Task: estimate the PBEsol result for KLaO6Si2 [#225].
Answer: static k value 22.9